Calculated properties

compound	system	functional	remark	result
monoclinic hafnium oxide	Ag at the Hf position, spin-polarized, total moment 0 μB at charge state +1 and 1 μB at charge state 0	DD-r2SCAN	one charge is never the lowest (negative U)	transition level above valence band (+1/0) 1.68 eV; transition level below conduction band (+1/0) 4.90 eV
the gas-phase reaction CHCCCH → CHCCC + H	-	ωB97M-V//PBE0-D3(BJ) in PySCF	-	reaction enthalpy at 298 K 540.6 kJ/mol
Sn-substituted rutile TiO2 (1 Sn_Ti per 8-f.u. cell)	(110) film clamped to the lattice of RuO2, space group C2/m, the ideal rutile cell's axes a ≤ b, single domain at 0 K and fixed strain	r2SCAN+rVV10 with PBEsol's Born charges and ε∞	this method missed its lab check; functionals disagree on whether it's polar; undoped rutile TiO2 comes out much too soft	permittivity between fields of ±1 MV/cm (normal to the film) 330; polarization induced by 1 MV/cm (normal to the film) 29.14 μC/cm²; energy density stored at 1 MV/cm (normal to the film) 9.64 J/cm³
beta-brass (CuZn)	-	r2SCAN + Boltzmann transport with electron-phonon scattering	this method missed its lab check on Hall coefficients for a constant mean free path; may not be converged	ordinary weak-field Hall coefficient at 295 K (negative if electron-like) 0.091 ×10⁻¹⁰ m³/C; phonon-limited Hall mobility at 295 K 2.3 cm²/(V s)